Computed values

formula; space group; method; remark; mixing enthalpy with respect to I4/m YSc4N5 and I4/m YAl4N5 [meV/atom]
AlN5Sc3Y; Cm; PBEsol; doubtful: the cell and its end members may not have kept one structure; 58.60